First-principles data

With PBEsol, we obtain for molybdenum incorporated on the titanium sublattice (site 3 of 3) in tetragonal Ti5Ir3 intermetallic (P4/mmm) (site fraction 1/20) a density of states within about 0.4 eV of the Fermi level of 0.823 states/eV per atom.
With HISS, we obtain for a neutral strontium-site vacancy in trigonal Sr2Ag3In6 intermetallic (P31m) (33-atom supercell) a density of states within about 0.4 eV of the Fermi level of 0.342 states/eV per atom.
With HSE06, we obtain for nitrogen incorporated on the oxygen sublattice (site 1 of 3) in monoclinic LaIrO5 (lanthanum iridium oxide) (C2/c) (5% N substitution) a density of states within about 0.4 eV of the Fermi level of 0.021 states/eV per atom, a spin polarisation near the Fermi level of 60.31 %, a net spin moment of the cell of 5 μB and a largest spin moment on one atom of 0.771 μB.
Calculations on rhombohedral americium monoantimonide (AmSb) (R-3m) with mBEEF yield a density of states within about 0.4 eV of the Fermi level of 1.929 states/eV per atom and a largest spin moment on one atom of 6.634 μB.
With BEEF-vdW, we obtain for L10 VIr (P4/mmm) a density of states within about 0.4 eV of the Fermi level of 1.106 states/eV per atom.
Calculations on calcium incorporated on the palladium sublattice in delafossite PdCoO2 (site fraction 1/7) with LDA yield a density of states within about 0.4 eV of the Fermi level of 0.422 states/eV per atom.
With HSE06+D3(BJ), we obtain for HfZrTaS6 (P312) a density of states within about 0.4 eV of the Fermi level of 0.337 states/eV per atom.
Calculations on mercury incorporated on the gallium sublattice (3-fold site) in hexagonal Ga2AlN2P (P63mc) (25% Hg substitution) with PBEsol yield a density of states within about 0.4 eV of the Fermi level of 0.171 states/eV per atom.
With MS1, we obtain for trigonal NbW3S5Te3 (P3m1) a density of states within about 0.4 eV of the Fermi level of 0.280 states/eV per atom.
With HSE03, we obtain for a neutral oxygen-site vacancy (4-fold site) in orthorhombic Ca2IrO4 (calcium iridium oxide) (Cmmm) (28-atom supercell) a density of states within about 0.4 eV of the Fermi level of 0.308 states/eV per atom.
Calculations on hexagonal BaMgAu intermetallic (P-6m2) with HISS yield a density of states within about 0.4 eV of the Fermi level of 0.645 states/eV per atom.
Calculations on L21 MgNi2Sb with LAK yield a density of states within about 0.4 eV of the Fermi level of 0.428 states/eV per atom.
Calculations on a neutral copper-site vacancy in trigonal NiCuAl4 intermetallic (P-3m1) (24-atom supercell) with LDA yield a density of states within about 0.4 eV of the Fermi level of 0.402 states/eV per atom.
With PBEsol, we obtain for strontium incorporated on the barium sublattice (site 2 of 4) in trigonal Ba7Al13 intermetallic (P-3m1) (site fraction 1/14) a density of states within about 0.4 eV of the Fermi level of 0.484 states/eV per atom.
With HSE06, we obtain for Sc5SiSe4 (I4/m) a density of states within about 0.4 eV of the Fermi level of 0.375 states/eV per atom.
With r2SCAN, we obtain for lead incorporated on the aluminum sublattice in B2 IrAl (Pm-3m) (12.5% Pb substitution) a density of states within about 0.4 eV of the Fermi level of 0.548 states/eV per atom.
Calculations on antimony incorporated on the silicon sublattice (site 1 of 2) in trigonal NbMoSi2C4 (P3m1) (site fraction 1/8) with BEEF-vdW yield a density of states within about 0.4 eV of the Fermi level of 0.488 states/eV per atom.
With r2SCAN+SOC, we obtain for CaPdIn5 (P4/mmm) a density of states within about 0.4 eV of the Fermi level of 0.330 states/eV per atom.
Calculations on a neutral Pt vacancy in BaPtSi3 (I4mm) (25-atom cell) with PBEsol yield a density of states within about 0.4 eV of the Fermi level of 0.333 states/eV per atom.
With N12, we obtain for Ni substituting for Zn in La3Pt4Zn4 (C2/m) (1 in 12) a density of states within about 0.4 eV of the Fermi level of 0.545 states/eV per atom.
Calculations on NaCl-type indium monoantimonide with LDA yield a density of states within about 0.4 eV of the Fermi level of 0.607 states/eV per atom.
Calculations on chromium incorporated on the titanium sublattice in rock salt titanium(IV) carbide (site fraction 1/16) with HSE06 yield a density of states within about 0.4 eV of the Fermi level of 0.218 states/eV per atom.
Calculations on a neutral copper-site vacancy (site 4 of 5) in trigonal Au3Cu5Sn8 intermetallic (P3m1) (48-atom supercell) with HSE06 yield a density of states within about 0.4 eV of the Fermi level of 0.301 states/eV per atom.
Calculations on tetragonal plutonium ditelluride (PuTe2) (P4/nmm) with PBEsol yield a density of states within about 0.4 eV of the Fermi level of 2.213 states/eV per atom, a spin polarisation near the Fermi level of 92.44 % and a largest spin moment on one atom of 5.022 μB.